Computed values

HF- and H3O⁺-induced rupture of the Si-O linkage in the Si(CH2NH2)(OH)2-OSiH3 cluster (a model of a low-k film or a silane monolayer) in aqueous solution, associative reaction path, 1 M etchant as a preformed complex, 3 added explicit waters; ωB97M-V/C-PCM//B3LYP-D4 (remark: this method missed its lab check; in ωB97M-V/SMD it lies below a neighboring minimum, so is no barrier from that side); ΔG‡(TS2, H transfer) measured from the separated reactants at 25 °C: -46.6 kJ/mol
H loss from cyclo[CCHCHCHCHCH]* to the surface, giving cyclo[CCCHCHCHCH]* + H*, on Rh(100); r²SCAN+rVV10//rev-vdW-DF2 (remark: the same calculation in rev-vdW-DF2 missed its lab check); activation energy from the adsorbed reactant: 0.51 eV
amorphous InGaZnO4 surface model (OH coverage = 6.9 nm⁻²), band of the bend of OH bonded to Ga and In (the highest in wavenumber of 5 such; one mode per cell) at the reacting site after the step O-SiH2(NEt2)* + H2O → O-SiH2(OH)* + HNEt2 (earlier: SiH2(NEt2)2 binds at O-H and loses NEt2 as HNEt2), supercell cross-section 1.2 nm²; r²SCAN+rVV10 (remark: not checked against measurements; one small patch, and a learned potential made the glass; the product may have lower forms); per-cell infrared absorption intensity for light polarized normal to the surface: 7.0 km/mol
α-cristobalite SiO2(101) with 4.9 single silanols per nm², band of the bend of OH bonded to Hf and Si (one mode per cell) at the reacting site after the step O-HfI3* + H → O-HfI2* + HI (earlier: HfI4 binds at O-H and loses I as HI), 1.6 nm² cell; DFT-PBEsol (remark: not checked against measurements; the product may have lower forms); per-cell infrared absorption intensity for light polarized normal to the surface: 92 km/mol
amorphous MgSiO3, one Ne atom, at one cell's bottleneck, in a ring of 1 Mg, 4 Si and 5 O atoms, centred 1.77 Å from the nearest atom of the undisturbed glass, closest contact Ne to O 2.28 Å, at the transition state; r²SCAN+rVV10 (remark: a learned potential made the glass); net Bader charge of the neon atom: -0.06 e; greatest distance moved by any atom of the glass: 0.55 Å; strain energy of the glass network: 0.63 eV
C on Si's site near the interface of SiO2 on 4H-SiC(1-100), 2.1 Å into the 4H-SiC from interface 2, at a site bonded to 4 C; hybrid DFT (HSE06) (remark: one site in one model); M_tot (spin) for charge state 0: 0.00 Bohr magnetons; length of the shortest bond formed by the C atom, with C, in the 0 charge state: 1.631 Å; q_IAO(C), charge state 0: 0.09 e
amorphous In-Ga-Zn oxide (In:Ga:Zn = 3:2:1), Zn atom (bonded to 4 O at 1.92 to 1.96 Å), defect-free, quenched sample 7; HSE06 on r²SCAN geometries (remark: such values missed their lab check; a learned potential made the glass); QCC C_Q for Zn-67: 7.9 MHz
rhombohedral BaTiO3 (R3m), Si on Ba's site; r²SCAN with HSE06 band edges; zero-phonon energy for hole capture at a centre of charge 0: 3.10 eV; lattice relaxation energy for hole capture by the 0 charge state: 1.18 eV; mean phonon energy ħω for hole capture at q = 0: 68 meV; lower bound on the Huang–Rhys factor S for hole capture in charge state 0: 17.4; classical energy barrier for hole capture by multiphonon emission at charge 0: 0.78 eV; PL band width W(300 K) for hole capture by the 0 state: 0.72 eV